Computed values

crystal, symmetry, theory, ΔH_f [eV per atom]
tetragonal ScMn₂Si₂, I4/mmm, TM, -0.68
rhombohedral InAl₃BP₅, R3m, r2SCAN, -0.40
orthorhombic Al₄N₂AsSb, Pmm2, PBEsol, -0.46
monoclinic PNO₂F₆, C2/m, LDA, -2.09